Crystal; Space group; System; Method; Result
MgPbSnTe3; P3m1; uniaxial strain ∥ [0001]: -1.5%; r2SCAN; computed lowest direct bandgap 0.807 eV
SbGaO2Se; P4mm; -; r2SCAN; electron band mass 0.32 m_e